Computed values

Task: estimate the optB88-vdW//rev-vdW-DF2 result for the reaction SiH3SiH2* → SiH3* + SiH2* on Si-terminated tetragonal WSi2(112) (remark: the same calculation in rev-vdW-DF2 missed its lab check; no saddle, as the path falls straight to the products).
Answer: energy of the proposed path's top above the adsorbed reactant 0.54 eV

Q: What does ωB97M(2)//PBE0-D3(BJ) give for the gas-phase reaction SnMe3F → SnMe3 + F?
A: The bond dissociation enthalpy at 298 K is 520.2 kJ/mol.

Task: estimate the HSE06 on r2SCAN geometries result for an O atom (bonded to 2 Ga and 1 Zn at 1.82 to 1.98 Å) (the lower in coupling of 2 such) in amorphous Ga-Zn oxide (Ga:Zn = 1:1) (defect-free, quenched sample 2) (remark: such values missed their lab check; a learned potential made the glass).
Answer: quadrupole coupling C_Q of ¹⁷O 4.58 MHz

Q: What does ωB97X-D3(BJ) give for the reactant complex of the gas-phase oxidative addition W(CO)5 + CH3OH → WH(CH3O)(CO)5 (singlet)?
A: The entropy at 298 K and 1 bar relative to the separated reactants is -145.2 J/(mol K) and the total Hirshfeld charge on the first reactant's atoms is -0.23 e.

Q: What does r2SCAN+rVV10 give for the etch step (*Si)SiF3 + H2O(g) → *SiH + SiF3(OH)(g) (H2O breaking the last Si-Si back bond; once the site has reacted with 2 F2) on F-terminated Si(100)-(2×1) (one F per dimer atom) (1.18 nm² slab model) (remark: may include the relief of strain in an etched pit)?
A: The zero-point correction to the reaction energy (from the separated reactants to the separated products) is -0.02 eV.

Task: estimate the r2SCAN+rVV10//rev-vdW-DF2 result for solid Cu(C7H10)(tfac) (C7H10 has SMILES C=C(C)C#CCC) (molecular crystal, sp. gr. P-1, Z(primitive) = 2) (remark: the same calculation in rev-vdW-DF2 missed its lab check on differences between like compounds; melting and decomposition are ignored).
Answer: log10 of the vapor pressure in Pa (25 °C) -4.2, log10 of the vapor pressure in Pa (50 °C) -2.4, log10 of the vapor pressure in Pa (100 °C) 0.3, log10 of the vapor pressure in Pa (150 °C) 2.4 and sublimation temperature at a vapor pressure of 1 Torr 417 K

Q: What does DFT (r2SCAN) give for Cl at the Σ7(321)[-111] symmetric tilt GB in bcc Mo (interstitial impurity, 1.08 impurity atoms per nm²)?
A: The shortest Cl-Mo distance is 2.31 Å, the Bader charge of the Cl solute is -0.95 e and the expansion normal to the boundary, relative to the clean one is 0.16 Å.

Q: What does DFT (r2SCAN) give for the Σ19 (32-50)[0001] symmetric tilt grain boundary in hcp Hf (remark: not checked against measurements)?
A: The work of cleaving the perfect crystal on the boundary's planes is 4.07 J/m².

Task: estimate the rev-vdW-DF2 result for CH3CH2CH2* → CH3CHCH2* + H* on the Si-terminated Mo3Si(110) surface.
Answer: C-H distance in the transition state (breaking bond) 1.71 Å, magnitude of the transition state's imaginary frequency (rigid slab) 884 cm-1, net Bader charge on the adsorbate in the transition state -0.91 e and zero-point correction to the forward barrier -0.17 eV

Task: estimate the PBEsol on HSE06 geometries result for the complex formed by a vacancy on the Si sublattice and a vacancy on the C sublattice in 4H-SiC (4H, charge state -3, S = 1/2, hexagonal C and quasi-cubic Si sites, approximately Cs symmetry).
Answer: net spin on all the C atoms 0.30 electrons and net spin on all the Si atoms 0.70 electrons

Task: estimate the scalar-relativistic r2SCAN result for a two-atom system of uncharged B and Ar in free space (Ar → B (at rest), vs. E_lab, classical scattering on the repulsive part of V(r), lowest state found) (remark: not checked against measurements).
Answer: nuclear stopping cross section (at 470 eV) 326 eV Å², nuclear stopping cross section (at 1409 eV) 480 eV Å², nuclear stopping cross section (at 4695 eV) 619 eV Å² and nuclear stopping cross section (at 14086 eV) 682 eV Å²

Task: estimate the scalar-relativistic r2SCAN result for an isolated pair of neutral Ti and Pt atoms (lowest electronic state found, relative to the separate atoms) (remark: not checked against measurements).
Answer: interaction energy (0.7 Å apart) 696.6 eV, interaction energy (0.8 Å apart) 399.2 eV and interaction energy (0.9 Å apart) 235.1 eV